## adsorbate-free Cu(111) against model SiOCH (methylated a-SiO<sub>2</sub>, 2.8 Si-bound CH<sub>3</sub> and 1.4 OH per square nanometre), initial uptake of HfCl4 after the inhibitor bis(dimethylamino)dimethylsilane (100 Pa; a full layer wherever it stays), 10 Pa precursor partial pressure
transition-state theory on rev-vdW-DF2//r2SCAN+rVV10 (no better than guessing on published processes) results
remark: this method missed its lab check on sticking probabilities; first steps on ideal surfaces, not a film's selectivity; one patch of a glass that a learned potential made; the limits are for a further step that takes 1 s or no time; the slab may have a lower form; this approach missed its lab check on selectivity
lower limit of log_10[R<sub>uptake</sub>(Cu(111))/R<sub>uptake</sub>(SiOCH)] at 150 °C: -1.8
lower limit of log_10[R<sub>uptake</sub>(Cu(111))/R<sub>uptake</sub>(SiOCH)] at 250 °C: -3.8
lower limit of log_10[R<sub>uptake</sub>(Cu(111))/R<sub>uptake</sub>(SiOCH)] at 350 °C: -5.1
upper limit of the common logarithm of the uptake rate on Cu(111) divided by that on SiOCH, 150 °C: 7.0
upper limit of the common logarithm of the uptake rate on Cu(111) divided by that on SiOCH, 250 °C: 6.4
upper limit of the common logarithm of the uptake rate on Cu(111) divided by that on SiOCH, 350 °C: 5.9